DFT results

Q: What does RPBE give for bulk diffusion of nitrogen in bcc molybdenum (remark: the same calculation in r2SCAN missed its lab check)?
A: The activation energy including any defect formation is 0.68 eV.